DFT results

* bare α-Al2O3(0001), surface Al atom (bonded to 3 O, and to S of the adsorbate; 0.6 Å above the adsorbate-free surface's top heavy atom) beside reacted H2S (split into SH (on Al) and H (on O)), coverage 0.73 per nm²: r2SCAN ΔSCF on r2SCAN+rVV10 geometries (remark: its lab check passed, but had no case like this; its calibration, in a metal, may not carry over; other products may be lower) Al 2p3/2 core-electron binding energy (CEBE) from the adsorbate-free substrate's vacuum level on a scale anchored to one measured line 78.39 eV